DFT results

borosilicate glass with four B for every 15 Si, containing one interstitial Ca atom (charge 0, mean over cells' lowest sites) was studied in r2SCAN (remark: this method missed its lab check; the glass is a bond-switching model), where its separation of the calcium atom from its closest neighbor equals 2.10 Å.